Calculated properties

Calculations on La4NiIr3 (Pmm2) with DFT-r2SCAN yield a bare Drude plasma energy of 3.44 eV, a lowest unscreened intraband plasma energy over electric-field directions of 3.11 eV, a position of the lowest plasmon resonance of 10.77 eV, an opaque-surface solar absorptance α_sol of 42 %, a visible light transmittance of a 10 nm film of 16 % and a width of the hyperbolic region of 0.00 eV.